Simulation summary

Li3Eu4As3F2 (space group R3m) was studied in r2SCAN, where its bulk modulus equals 49 GPa.

Within r2SCAN, tetragonal RuAuCd₂H₂ (space group P4/mmm) is found to have a bulk modulus of 127 GPa.

AlB2-type BaGa₂ was studied in r2SCAN, where its bulk modulus equals 41 GPa.

rhombohedral NiBe₉ (space group R3̄m) was studied in r2SCAN, where its bulk modulus equals 138 GPa.

monoclinic Nd₂TiNb₂O₁₀ (space group P2₁/c) was studied in r2SCAN+rVV10, where its bulk modulus equals 191 GPa.

Within r2SCAN, orthorhombic Sc₃Ni₄Ge₄ (space group Immm) is found to have a bulk modulus of 140 GPa.

Within PBE, cubic Laves phase CeNi₂ is found to have a bulk modulus of 121 GPa.

rhombohedral NbVO₂ (space group R3̄m) (spin-restricted) was studied in r2SCAN, where its bulk modulus equals 266 GPa.

cubic NaW₂O₆ (space group Fm3̄m) was studied in r2SCAN, where its bulk modulus equals 246 GPa.

orthorhombic WRe₃Co₂B₃ (space group Amm2) was studied in r2SCAN, where its bulk modulus equals 361 GPa.

Within r2SCAN, tetragonal Ti₄VW₄ (space group I4/mmm) is found to have a bulk modulus of 184 GPa.

B27-TiB was studied in PBE, where its bulk modulus equals 207 GPa.

tetragonal YbHCl (space group P4/nmm) was studied in r2SCAN, where its bulk modulus equals 49 GPa.

Within r2SCAN, NiAs-type TiSb is found to have a bulk modulus of 97 GPa.

Within r2SCAN, orthorhombic Pd₅PtBi₄ (space group Pmm2) is found to have a bulk modulus of 110 GPa.

tetragonal ThP₂ (space group I4mm) was studied in r2SCAN, where its bulk modulus equals 80 GPa.

Within r2SCAN, cubic VReGa₈ (space group Pm3̄m) is found to have a bulk modulus of 102 GPa.

Within r2SCAN, NiSn (space group P63/mmc) is found to have a bulk modulus of 126 GPa.

orthorhombic Gd₂S₃ (space group Pnma) was studied in r2SCAN+rVV10, where its bulk modulus equals 85 GPa.

Within r2SCAN, tetragonal Sc₂Ni₂Sn (space group P4/mbm) is found to have a bulk modulus of 112 GPa.

Within r2SCAN+rVV10, Ra2HgGe (space group Fm-3m) is found to have a bulk modulus of 30 GPa.

trigonal LiCaBe₂Si₂ (space group P3̄m1) was studied in r2SCAN, where its bulk modulus equals 69 GPa.

CsEuBr3 (space group Pnma) was studied in r2SCAN+rVV10, where its bulk modulus equals 20 GPa.

Within r2SCAN, L10-ordered MnGa is found to have a bulk modulus of 101 GPa.